Simulation summary

With DFT-HSE06, we obtain for the (010) surface of Ca2CdBi2 in Cmc21 (17.5 Å film) a calculated energy gap of 0.64 eV.
Calculations on Co6Zn2CdSi3 in Cmmm with DFT-r2SCAN yield a V/N of 11.4 A^3/atom.
With PBEsol+DMFT, we obtain for a (10-10)-oriented surface of Ti<sub>6</sub>CoSe<sub>2</sub> in P-62m, No. 189 (film 11.9 angstroms in thickness) a largest persistent d-electron local moment in the paramagnet of 0.657 Bohr magnetons, a largest instantaneous d-shell moment m<sub>inst</sub> of 1.755 Bohr magnetons and a quasiparticle mass enhancement of 1.446.
With DFT-r2SCAN, we obtain for Y<sub>2</sub>ScC in C2/c, No. 15 an isotropic aggregate V<sub>S</sub> of 2.852 km/s and a Θ<sub>D</sub> (elastic) of 328.8 K.
Calculations on Pt<sub>2</sub>NiAgAl<sub>6</sub> in P3m1, No. 156 with PET-OMat-S (machine-learned potential) yield a polycrystalline shear modulus in the Voigt-Reuss-Hill approximation of 65.03 GPa, a Young's modulus E in the Hill approximation of 166.7 GPa, an elastic modulus C<sub>11</sub> of 207.5 GPa, an elastic modulus C<sub>12</sub> of 90.61 GPa, an elastic modulus C<sub>13</sub> of 76.00 GPa and an elastic modulus C<sub>33</sub> of 245.0 GPa.
Calculations on the point defect Ti<sub>V</sub> in YV<sub>4</sub>Fe<sub>8</sub> in I4/mmm, No. 139 (sublattice concentration 1/8) with DFT-PBEsol (remark: doubtful) yield a unit cell dimension a of 8.333 angstrom, a unit-cell parameter c of 4.640 angstrom, an average distance from the dopant site to its 14 nearest neighbors of 2.689 angstrom and a change in cell volume per atom of 0.798 %.
Calculations on a (110)-oriented surface of Cs<sub>2</sub>KRhCl<sub>6</sub> in Fm-3m, No. 225 (film 7.4 angstroms in thickness) with r²SCAN+SOC (remark: doubtful: it includes the strain energy of another functional's geometry) yield an E<sub>surf</sub> of 0.22 J/m^2.
With MACE-MPA-0 (machine-learned potential), we obtain for RuIrO4 in I41md an isotropic aggregate V<sub>S</sub> of 3.023 km/s and a Θ<sub>D</sub> (elastic) of 454.8 K.
With r²SCAN+D3(BJ), we obtain for a freestanding sheet of NbTe<sub>5</sub> in Cmcm, No. 63 (2 monolayers) a DOS within ~0.2 eV of E<sub>F</sub> of 0.410 states/eV per atom.
Calculations on Rh<sub>4</sub>CoNi<sub>5</sub> in C2/m, No. 12 with PET-OMat-S (machine-learned potential) yield a V/N of 12.2 A^3/atom.
Calculations on As substituting for Ge in Ba5Ge2Bi in Fmmm (1 in 8) with DFT-r2SCAN yield a unit cell dimension a of 12.39 angstrom, a b of 12.99 angstrom, a unit-cell parameter c of 16.00 angstrom, a mean distance between the dopant and the closest atom of 3.256 angstrom and a change in cell volume per atom of 0.155 %.
Calculations on a (010)-oriented surface of Al<sub>5</sub>P<sub>2</sub>As<sub>2</sub>Sb in Cm, No. 8 (film 4.0 angstroms in thickness) with HSE12s yield a calculated energy gap of 2.56 eV.